{"formula": "In2S2Se quintuple layer of α-In2Se3 type (Se-In-S-In-S from the top)", "case": "AbCaB (6-fold/6-fold, centred middle anion) vs. polar phase with 4-fold metal at bottom, variable cell", "xc": "DFT-r2SCAN", "remark": "not checked against measurements", "energy difference ΔE with respect to the polar phase [meV per 5-atom cell]": 105.52}
{"formula": "1L In2SeTe2 (α-In2Se3 prototype, bottom→top Te-In-Se-In-Te)", "case": "in a form that is polar, but stacked as AbBaC, on its own relaxed lattice", "xc": "DFT (LDA)", "remark": "not checked against measurements; the gap closes away from the polar form, so it's sensitive to the k-mesh", "energy difference ΔE with respect to the polar phase [meV per 5-atom cell]": 18.90}